First-principles data

We ran DFT-LDA on 2L α-In2Se3 (tetrahedral sides outward, AbBcA/BaCcB → AbBcA/CbAaC sliding) (εxx = εyy = -2%, atomic planes listed from the bottom, A/B/C for anions and a/b/c for cations) (remark: not checked against measurements; a layer's own planes slip at some shifts, so it may keep its form only by symmetry) and found that its shear domain wall energy γDW from the Frenkel-Kontorova model is 0.718 eV/nm, its tensile domain-wall energy per unit length in the FK model is 1.332 eV/nm and its width of a tensile stacking boundary according to the Frenkel-Kontorova model is 6.28 nm.

We ran r²SCAN+rVV10 on a parallel bilayer of MoS2 sliding from AbA BcB to AbA CaC stacking (under a vertical pressure of 2 GPa, sites lettered from the bottom, anions in capitals) (remark: not checked against measurements) and found that its shear domain wall energy γDW from the Frenkel-Kontorova model is 1.211 eV/nm, its tensile domain-wall energy per unit length in the FK model is 1.976 eV/nm and its width of a tensile stacking boundary according to the Frenkel-Kontorova model is 5.08 nm.

We ran rev-vdW-DF2 on a parallel-aligned MoSe2 bilayer undergoing in-plane interlayer translation from AbA BcB to AbA CaC registry (P = 8 GPa along the layer normal, ABC notation starting at the bottom, uppercase for anion sites) (remark: not checked against measurements; sensitive to the choice of valence shells) and found that its shear domain wall energy γDW from the Frenkel-Kontorova model is 1.791 eV/nm, its tensile domain-wall energy per unit length in the FK model is 2.861 eV/nm and its width of a tensile stacking boundary according to the Frenkel-Kontorova model is 3.01 nm.

When a parallel-aligned WS2 bilayer undergoing in-plane interlayer translation from AbA BcB to AbA CaC registry (εxx = εyy = +2%, atomic planes listed from the bottom, A/B/C for anions and a/b/c for cations) is calculated with optB86b-vdW (remark: not checked against measurements; sensitive to the choice of valence shells), the shear domain wall energy γDW from the Frenkel-Kontorova model is 0.935 eV/nm, the tensile domain-wall energy per unit length in the FK model is 1.490 eV/nm and the width of a tensile stacking boundary according to the Frenkel-Kontorova model is 6.38 nm.